DFT results

[DFT-HSE06] Mg₆Sn₁₀IrSbO₃₀ (space group Cm): formation energy from the elements = -1.84 eV per atom
[r2SCAN+U] Ti3O4 (space group C2/m): formation energy from the elements = -2.95 eV per atom
[r2SCAN+U] Ba₁₂CoMo₁₁O₄₈ (space group C2): formation energy from the elements = -2.55 eV per atom
[r2SCAN+rVV10] α′-gallium(III) sulfide (space group Cc): formation energy from the elements = -0.82 eV per atom [measured: formation enthalpy -122.8 kcal/mol, or -1.065 eV/atom (298 K)]
[DFT-r2SCAN] Ni8Cu3Ga4Sn2Ge2 (space group Pm): formation energy from the elements = -0.24 eV per atom
[HSE06+D3] CaSiAs₂ (space group I4̄2d): formation energy from the elements = -0.68 eV per atom
[DFT-HSE06] RbKTa₂Te₂O₁₂ (space group C222₁): formation energy from the elements = -1.99 eV per atom
[DFT-PBEsol] copper(I) vanadate (space group I4̄2m): formation energy from the elements = -1.21 eV per atom
[r2SCAN+U] Mg3CoO4 (space group Pm-3m): formation energy from the elements = -2.60 eV per atom
[r2SCAN+rVV10] BaLu₂Hf₄S₁₂ (space group P1), NM calculation: formation energy from the elements = -2.02 eV per atom
[DFT-r2SCAN] Ni₃Ga₃Ge (space group R3̄m): formation energy from the elements = -0.28 eV per atom
[DFT-r2SCAN] La2RuSi3 (space group P6/mmm): formation energy from the elements = -0.79 eV per atom
[DFT-r2SCAN] Cs2MgBr4 (space group I4/mmm): formation energy from the elements = -1.93 eV per atom
[r2SCAN+rVV10] tolovkite (IrSbS) (space group P213): formation energy from the elements = -0.60 eV per atom
[r2SCANh] NdAl3C3 (space group P63/mmc): formation energy from the elements = -0.32 eV per atom
[DFT-r2SCAN] PrFeB4 (space group Pbam): formation energy from the elements = -0.40 eV per atom
[HSEsol] BeNiF6 (space group R-3): formation energy from the elements = -2.12 eV per atom
[r2SCAN+rVV10] Cs2TlVSe4 (space group Fddd): formation energy from the elements = -1.06 eV per atom
[r2SCAN+rVV10] Zr₃Te₄ (space group P3̄m1): formation energy from the elements = -0.99 eV per atom
[r2SCAN+U] LiFeSnO₄ (space group Pnma): formation energy from the elements = -1.88 eV per atom
[DFT-PBEsol] TaW₂MoN₆ (space group Cmcm): formation energy from the elements = -0.62 eV per atom
[DFT-r2SCAN] C15 LuRh2 (space group Fd-3m): formation energy from the elements = -0.79 eV per atom
[DFT-HSE06] chalcopyrite CaGeN₂: formation energy from the elements = -0.66 eV per atom
[DFT-r2SCAN] PdCu3In2 (space group P-3m1): formation energy from the elements = -0.14 eV per atom